formula & space group & method & energy difference ΔE with respect to the Pna21 phase [meV atom⁻¹] \\
\hline
MgSiN2 & R-3m & LDA & 203.7 \\